Calculated properties

We ran r2SCAN on bulk InSb (F-43m) in which 6.25% of the indium sites are occupied by cadmium (impurity density 9.0×10²⁰ cm⁻³) (neutral impurity under periodic boundary conditions, site-symmetry group -43m, cell constrained to the undoped r2SCAN+rVV10 lattice) (remark: not checked against measurements) and found that its avg. NN bond length at the Cd atom is 2.792 angstrom, its displacement Δr of Cd relative to the host lattice site is 0.00 angstrom and its mean nearest-neighbour distance at the substitution site in the pristine host is 2.824 angstrom.